Computed values

Ru on the vanadium site (Ru_V) in monoclinic LaVO4 (1 in 4) was studied in PBEsol, where its calculated HOMO-LUMO energy gap ΔEHL equals 0.147 eV.
Within HSE06, Ga substituting for In in Mg2HfIn in P4/mmm (1 in 8) is found to have an average DOS within approximately ±0.4 eV of the Fermi level of 0.359 states/eV per atom.
Within LDA, a neutral N interstitial (N_i) in ordered In0.125Al0.875N in Cm (32-atom cell) is found to have a M_tot per cell of 1 μ_B and a largest on-site spin moment of 0.676 μ_B.
Zn substituting for In (site 2 of 2) in CoIn in P6/mmm (1 in 18) was studied in r2SCAN, where its average DOS within approximately ±0.4 eV of the Fermi level equals 0.533 states/eV per atom, its spin polarisation near the Fermi level equals -46.31 % and its largest on-site spin moment equals 1.717 μ_B.
Within r2SCAN, MnRhNiAl in F-43m (remark: doubtful: it includes the strain energy of another functional's geometry) is found to have a ΔHf of -0.69 eV atom⁻¹.
A neutral missing Cd atom (v_Cd) in ZrCd3 in Pm-3m (32-atom cell, Cd-rich) was studied in LDA (remark: doubtful: it includes the strain energy of another functional's geometry), where its formation energy equals 2.08 eV.
MgAgCu2 (100) in I4/mmm (7.7 Å film) was studied in HSE06, where its calculated energy gap equals 0.00 eV.
CoPd4Al5 (101) in P4/mmm (11.6 Å film) was studied in r2SCAN, where its calculated energy gap equals 0.00 eV.
C on the N site (C_N) in Zr2VPdN in P4/mmm (1 in 6) was studied in HISS, where its spin polarisation near the Fermi level equals -7.83 % and its largest on-site spin moment equals 2.053 μ_B.
Within r2SCAN, BaSr2Y3Ag3In3 in Imm2 (remark: doubtful: it includes the strain energy of another functional's geometry) is found to have a ΔHf of -0.34 eV atom⁻¹.
Hg substituting for Ga (site 2 of 2) in VGa3 in I4/mmm (1 in 27) was studied in r2SCAN, where its average DOS within approximately ±0.4 eV of the Fermi level equals 0.282 states/eV per atom.
Mg2Pt4Pd2B (101) in I4/mmm (9.3 Å film) was studied in PBEsol (remark: doubtful), where its average DOS within approximately ±0.2 eV of the Fermi level equals 0.605 states/eV per atom.
Within HSE06, Te on the Se site (Te_Se) in Ti5Se4 in I4/m (1 in 12) is found to have a ΔE_sub of 1.02 eV.
Within PBEsol, ordered In0.5Al1.5NAs (11-20) in P3m1 (5.5 Å film) is found to have a ⟨dNN⟩ of 2.096 Å, a slab thickness d between the centres of the outermost atoms of 4.585 Å and a minimum distance between any two atoms of 1.803 Å.
Within B3PW91, Al7PSb6 in I-4m2 is found to have a calculated largest eigenvalue gap in the neighborhood of the Fermi level of 1.841 eV and a calculated HOMO-LUMO energy gap ΔEHL of 1.841 eV.
Within PBEsol+DMFT, Rh2NiGe (110) in Fm-3m (6.2 Å film) is found to have a calculated energy gap of 0.00 eV.
A neutral Ge-on-Co antisite in Co3Ga3Ge in R-3m (28-atom cell) was studied in r2SCAN, where its average DOS within approximately ±0.4 eV of the Fermi level equals 0.427 states/eV per atom, its spin polarisation near the Fermi level equals -0.41 %, its M_tot per cell equals 5.143 μ_B and its largest on-site spin moment equals 0.685 μ_B.
Sc3AuIn2 in P4/mmm was studied in r2SCAN, where its a equals 3.377 Å, its length of lattice vector c equals 11.30 Å, its density equals 7.237 g cm⁻³, its ⟨dNN⟩ equals 3.008 Å and its minimum distance between any two atoms equals 2.911 Å.
MgZn2Al2 (100) in I4/mmm (7.7 Å film) was studied in PBEsol (remark: doubtful), where its average DOS within approximately ±0.2 eV of the Fermi level equals 0.442 states/eV per atom.
A neutral missing I atom (v_I) in Ac3O4I in P4/mmm (32-atom cell) was studied in PBEsol (remark: doubtful), where its calculated largest eigenvalue gap in the neighborhood of the Fermi level equals 1.652 eV.
Hg substituting for In (site 2 of 2) in Rb4In2S5 in P-1 (1 in 8) was studied in HSE06, where its calculated largest eigenvalue gap in the neighborhood of the Fermi level equals 2.532 eV, its calculated HOMO-LUMO energy gap ΔEHL equals 0.490 eV, its M_tot per cell equals 1 μ_B and its largest on-site spin moment equals 0.247 μ_B.
Rh2B (010) in Pnma (3.8 Å film) was studied in vdW-DF-cx (remark: doubtful: it includes the strain energy of another functional's geometry), where its E_surf equals 2.37 J m⁻².
HfAgZn (100) in I4mm (7.6 Å film) was studied in r2SCAN, where its E_surf equals 1.73 J m⁻².
Nb14VSn in P4/mmm was studied in SCAN+rVV10, where its average DOS within approximately ±0.4 eV of the Fermi level equals 1.104 states/eV per atom.
Within HSE12s, NaTl2CrCl6 (10-10) in P-3m1 (11.9 Å film) is found to have a calculated energy gap of 4.18 eV.
Within TPSS, a two-dimensional crystal of Ge2Bi2S5 in P-3m1 (2 layers) is found to have a CBM depth below vacuum of 5.09 eV.
Within r2SCAN, RbCdBiBr5Cl in P1 (remark: doubtful) is found to have a harmonic mean of the directional hole effective masses of 5.630 m₀.
In2AlGa2P3S3 in Pmm2 was studied in PBEsol, where its bulk elastic modulus equals 47 GPa.
HoCoIn5 in P4/mmm was studied in PBEsol, where its average DOS within approximately ±0.4 eV of the Fermi level equals 0.958 states/eV per atom, its spin polarisation near the Fermi level equals -59.06 % and its largest on-site spin moment equals 3.542 μ_B.
Within r²SCANh, a neutral missing Bi atom (v_Bi) in CaMn2Bi2 in P-3m1 (30-atom cell) is found to have a M_tot per cell of 1 μ_B and a largest on-site spin moment of 4.495 μ_B.
Hf6C3N2O in C2/m was studied in PBEsol, where its cell volume per atom equals 11.9 Å^3/atom.
A neutral missing Cl atom (v_Cl) (2-fold site) in a sheet of LiZnCl3 (40-atom cell) was studied in SCAN+rVV10 (remark: doubtful), where its CBM depth below vacuum equals 4.97 eV.